Formula, Symmetry, Theory, Remark, Total magnetic moment per atom [Bohr magnetons per atom]
UCr4C4, I4/m, r2SCAN, -, 0.00
Fe3Te4, I-42m, r2SCAN, the magnetic order is undecided, 0.57
Ba4TiBi4, P42/nmc, r2SCAN+rVV10, -, 0.00
Zr2In2Si3Te, Pmmn, r2SCAN+rVV10, -, 0.00
Hf9AlSi4, Fmmm, r2SCAN, the magnetic order is undecided, 0.01
CaTa2F12, P21, r2SCAN+rVV10, -, 0.00
Ba2Ru2Cu4P5, I4mm, r2SCAN, -, 0.00
Nb8O9N7, Pmm2, r2SCAN, -, 0.00
DyICl2, C2/m, r2SCAN+rVV10, 4f moments left out, 0.00
KY2Th6Al14Te2, P-6m2, r2SCAN, -, 0.00
Hg3CdTe2S2, C2, r2SCAN+rVV10, -, 0.00
WAs2O7, P1, r2SCAN, -, 0.00
CuAlTe2, P-4m2, r2SCAN+rVV10, -, 0.00
BeWN2, Pnnm, r2SCAN, -, 0.00
Ba2Nb2O5N, Cmcm, r2SCAN, -, 0.00
Y3O2, P-3m1, r2SCAN, -, 0.00